We ran r2SCAN on Ga9ScZr2 (P4/mmm) and found that its formation energy is -0.50 eV per atom.